First-principles data

crystal; symmetry; system; functional; remark; result
uncoated beta-Ga2O3(010); -; ordered monolayer of the sulfonic acid C12H26O3S (R-SO3H → RSO3* + H*, R = dodecyl, H* on a surface anion), grafting density 2.91 molecules/nm², 2 per simulation cell; rev-vdW-DF2; this kind of calculation missed its lab check; monolayer thickness d between the uppermost atoms of the uncoated substrate and of the molecules, neglecting H 11.0 Å
adsorbed SiH3F on Ni–Si-terminated NiSi(010) (lattice constants ordered b < a < c); -; -; rev-vdW-DF2; -; "nearest surface Ni distance from adsorbate Si 2.28 Å; nearest surface Ni distance from adsorbate H 1.60 Å; F-Si bond length of the adsorbed species 1.62 Å; r_max(Si–H), adsorbate-internal bonds 1.71 Å"
rutile GeO2; P42/mnm; Si on Ge's site next to a vacancy of O, charge 0, C2v symmetry, local vibrational mode: the 2nd highest of 2, in a phonon gap; r2SCAN; "its lab check passed, but had no case like this; may lie within the host's longitudinal optical band"; ω_harm 484 1/cm
β-Si3N4; P63/m; Tc on Si's site, charge 0, spin 1/2, about Cs symmetry, nucleus: Si with 4 N at 1.70 to 1.74 Å, 3.01 Å from the atom with the most spin, mean of 2 alike; PBEsol on HSE06 geometries; -; Voronoi atomic spin population ρ 0.008 electrons
gaseous Sc(tBu)Cl2; -; name: (tert-butyl)dichloroscandium; binary-encounter-Bethe (BEB) theory on Hartree-Fock orbitals with an ωB97M-V threshold; not checked against measurements; "total electron ionization (EI) cross-section maximum 20.0 Å²; electron kinetic energy at the ionisation cross-section peak (E_peak) 72 eV"
adsorbate-free AlN(10-10); -; ordered monolayer of the carboxylic acid C3H6O2 (R-COOH → RCOO* + H*, R = ethyl, H* on a surface anion), grafting density 4.32 molecules/nm², 2 per simulation cell; rev-vdW-DF2; "this kind of calculation missed its lab check; such changes were mostly too negative"; coating-induced vacuum level shift without band bending -0.90 eV
amorphous In-Zn oxide (In:Zn = 1:2); -; O atom (neighbours Zn at 1.95 Å (which has 4 O), Zn at 2.03 Å (4 O), In at 2.06 Å (6 O), Zn at 2.26 Å (5 O)), defect-free, quenched sample 7, 1 eV broadening, energy scale calibrated to ZnO's measured peak; LAK with a full core hole on r2SCAN geometries; "not checked against measurements; a learned potential made the glass"; "oxygen K-edge photoabsorption cross section at peak 1 of 2 0.95 Mb; X-ray absorption cross-section σ at the 2nd of 2 O K-edge peaks 0.58 Mb"
GeS2 with an amorphous structure; -; one HF molecule, at one cell's lowest site, centred 3.04 Å from the nearest atom of the undisturbed glass, closest contacts H to S 2.14 Å and H to Ge 3.05 Å, at rest; r2SCAN+rVV10; a learned potential made the glass; "molecular Bader charge -0.08 e; molecular bond length 0.954 Å; max. glass-atom displacement 0.06 Å; strain energy of the glass network 0.02 eV"
monoclinic indium gallium zinc oxide (InGaZnO4); P2/m, No. 10; Mn_Ga center, Ga and Zn ordered in rows, charge -1, spin 5/2, about Cs symmetry, nucleus: O with 1 Ga at 1.84 Å, 2 Zn at 1.94 to 2.19 Å and 1 Mn at 2.07 Å, 2.07 Å from the atom with the most spin, mean of 2 alike; HSE06; -; net p-electron spin within the atom's projector augmented-wave sphere 0.027 electrons
m-hafnium dioxide; -; (C_O + V_O) complex, at O sites with 4 Hf neighbors (average 2.20 Å) and 3 Hf neighbors (average 2.08 Å), spin moment 1 μB in the +1 charge state and 0 μB in the 0 charge state; DD-r2SCAN + one-dimensional multiphonon theory with HSE06 coupling; "one charge is never the lowest (negative U); the host also self-traps holes; from an extrapolated curve; such values missed their lab check badly, and real capture can be far faster"; hole-capture cross section of the 0 charge state at room temperature, direct multiphonon process 2.1e-24 cm²
a 6-layer stack of WSe2 in AbA BcB AbA CaC AbA BcB stacking; -; sites lettered from the bottom, anions in capitals; rev-vdW-DF2 with spin-orbit coupling; not checked against measurements; computed VBM–CBM gap 0.87 eV
monolayer CuLaP2Se6 with a CuInP2S6-type structure; -; homogeneous polarization reversal with the lattice held fixed; r2SCAN+rVV10; not checked against measurements; ferroelectric switching barrier 108.67 meV per 10-atom cell
cubic gallium(III) antimonide (GaSb); F-43m, No. 216; substitutional Si on the Ga site at the Ga-core 90° Shockley partial, Burgers vector 1/6⟨112⟩, line along ⟨110⟩, glide plane (111), core structure: glide set, with the double-period reconstruction, one defect per 17.3 Å of line; dielectric-dependent r2SCAN hybrid on r2SCAN geometries; "the same calculation in r2SCAN missed its lab check in Si; includes the potential of a charged line, which depends on the cell; an electronic state is unsure"; binding energy to the dislocation in charge state +1 (positive = attractive) 0.57 eV
unmodified tantalum (110); -; ordered monolayer of the carboxylic acid C7HF5O2 (R-COOH → RCOO* + ½ H2, R = pentafluorophenyl), grafting density 3.72 molecules/nm², 2 per simulation cell; r2SCAN+rVV10 on rev-vdW-DF2 geometries; not checked against measurements; bare-substrate work function 5.01 eV
one Mn atom on free-standing monolayer h-BN with a single B vacancy, at 6% biaxial tension; -; -; rev-vdW-DF2 on r2SCAN+rVV10 geometries; the same calculation in r2SCAN+rVV10 missed its lab check; "lowest-energy-site energy with respect to an adatom on the pristine monolayer -8.65 eV; energy relative to an adatom on the pristine sheet at the transition state for passing through -8.63 eV"
alpha-Al2O3; R-3c; As on O's site, net spin 0 μB at charge +3 and 1 μB at charge +2, in a metastable form at charge +3; r2SCAN + one-dimensional multiphonon theory with HSE06 coupling; "it has rearranged away from the named sites; one charge is never the lowest (negative U); from an extrapolated curve; other routes probably dominate; such values missed their lab check badly, and real capture can be far faster"; direct multiphonon electron capture cross-section at room temperature, charge state +3 3.4e-24 cm²